Simulation summary

- (102)-oriented SnTaRu2 surface in I4/mmm: r²SCAN surface formation energy 2.0 J/m^2
- (13-41)-oriented Os2Re3ZrSc2 surface in R-3m: r²SCAN surface formation energy 2.7 J/m^2
- (102)-oriented CdSiP2 chalcopyrite surface: r²SCAN+rVV10 surface formation energy 1.0 J/m^2
- LaNbO4 in P21/c, (012) surface: r²SCAN+rVV10 surface formation energy 1.1 J/m^2
- (2-1-12)-oriented BiSrSbO6 surface in P312: r²SCAN surface formation energy 0.9 J/m^2
- Ni11Fe2O14 in P-1, (12-2) surface: r²SCAN surface formation energy 1.1 J/m^2
- (10-10)-oriented Rh12InSb10Se13 surface in P3: r²SCAN+rVV10 surface formation energy 1.4 J/m^2
- (10-11)-oriented W3Bi2O12 surface in P63: r²SCAN+U+rVV10 (remark: perhaps lowered by a distortion) surface formation energy 0.7 J/m^2
- (101)-oriented Sc5O7 surface in C2/m: r²SCAN+rVV10 surface formation energy 1.5 J/m^2
- (10-10)-oriented SnZr4B2N2 surface in P63mc: r²SCAN surface formation energy 2.1 J/m^2
- (11-2)-oriented Pt5Ni4 surface in C2/m: r²SCAN surface formation energy 1.8 J/m^2
- (0001)-oriented Nb3K2Se6 surface in P63/mcm: GGA-PBEsol surface formation energy 0.3 J/m^2
- (110)-oriented Th3Ca2Na3F18 surface in I-43m: r²SCAN+rVV10 surface formation energy 0.6 J/m^2
- (011)-oriented SnPbKRbBr2Cl4 surface in P-1: r²SCAN+rVV10 surface formation energy 0.3 J/m^2
- (101)-oriented Pt4Zn5Mg3O16 surface in P2/m: r²SCAN surface formation energy 1.4 J/m^2
- (01-12)-oriented Ca2SrPSI surface in P3m1: r²SCAN surface formation energy 0.5 J/m^2
- (10-1)-oriented TiGa7Mg15CuAg8S32 surface in P1: r²SCAN surface formation energy 0.6 J/m^2
- (100)-oriented Li2O surface in P42/mnm: r²SCAN surface formation energy 0.9 J/m^2
- (11-20)-oriented CdMgSr3Sb2Te2 surface in R3m: r²SCAN+rVV10 surface formation energy 0.7 J/m^2
- CsThCuPo3 in Cmcm, (023) surface: r²SCAN+rVV10 surface formation energy 0.4 J/m^2
- (11-21)-oriented NiAs-type SnCu surface in P63/mmc: r²SCAN surface formation energy 0.9 J/m^2
- In2AsP in I-42d, (211) surface: r²SCAN+rVV10 surface formation energy 0.9 J/m^2
- Al7Sb2Te8 in P1, (1-10) surface: r²SCAN+rVV10 surface formation energy 0.3 J/m^2
- (11-21)-oriented TlLaO4C surface in P-6m2: GGA-PBEsol surface formation energy 0.5 J/m^2
- (010)-oriented CaBaSiO4 surface in P212121: r²SCAN (remark: perhaps lowered by a distortion) surface formation energy 0.9 J/m^2
- (102)-oriented Zn2SbI surface in I-42d: r²SCAN+rVV10 surface formation energy 0.4 J/m^2
- (10-11)-oriented V8CrAgK7Te7O48 surface in P3, nonmagnetic calculation: r²SCAN surface formation energy 0.4 J/m^2
- (13-1)-oriented Ga2ScAu2AgO6 surface in C2/m: r²SCAN surface formation energy 0.8 J/m^2
- (001)-oriented CuLuSe2 surface in Pnma: r²SCAN surface formation energy 0.4 J/m^2
- (10-14)-oriented LaCsO2 surface in R-3m: r²SCAN+rVV10 surface formation energy 0.5 J/m^2
- (111)-oriented Be2CuNi surface in Fm-3m, nonmagnetic calculation: r²SCAN surface formation energy 2.3 J/m^2
- (10-10)-oriented Al2HfGe2 surface in P-3m1: r²SCAN surface formation energy 0.8 J/m^2